Calculated properties

Compound & Symmetry & Case & Method & Result \\
\hline
monoclinic NbCl$_{3}$Br & C2/m, No. 12 & neutral interstitial Br (Br$_\text{i}$), periodic cell with 30 atoms & r2SCAN+D3(BJ) & largest shift of a host atom 1.909 Å \\
orthorhombic Pd$_{2}$B & Pnnm, No. 58 & (010)-oriented surface, film 7.6 angstroms in thickness & optB88-vdW & work function 4.63 eV \\